Calculated properties

- Ni2Si (dinickel silicide) (space group #62), beryllium diffusion by exchange with a vacancy, substitutional on the Ni site, paired with a Ni vacancy, b < a < c setting: r²SCAN (remark: not checked against measurements; activation energies built on it missed their lab check) activation energy for migration in the [010] direction 1.24 eV, upper bound on Em for in-plane migration in (001) 1.47 eV, upper bound on the 3D migration barrier 1.50 eV, energy of the highest solute–vacancy exchange transition state above the lowest-energy solute–vacancy pair 1.14 eV
- zinc-blende gallium monoarsenide, bismuth-on-arsenic substitution, charge-neutral: r²SCAN + T-matrix (remark: not checked against measurements) first (lowest) phonon-scattering resonance frequency, from phase shifts, whether sharp or broad 1.7 THz
- EtSH adsorbed on bare Si(111), with adatoms and rest atoms (2×2), coverage 0.65 per nm², intact: r²SCAN+rVV10 (remark: this method missed its lab check; at best metastable, as a reacted form is lower in r2SCAN+rVV10) adsorption energy E_ads (negative = exothermic) -0.78 eV
- the gas-phase ligand exchange IrCl3 + SiH3N(CH3)2 → Ir(N(CH3)2)Cl2 + SiH3Cl: transition-state theory with Eckart tunneling on ωB97M-V//ωB97X-D3(BJ) (remark: not checked against measurements; needs a change of spin, so may be far slower; overstated, as the saddle lies below the reactants; strong spin-orbit coupling is left out) log10 reaction probability per collision (100 °C, triplet channel, high-pressure limit) 0.0, log10 reaction probability per collision (200 °C, triplet channel, high-pressure limit) 0.0, log10 reaction probability per collision (300 °C, triplet channel, high-pressure limit) -0.3, log10 reaction probability per collision (400 °C, triplet channel, high-pressure limit) -1.1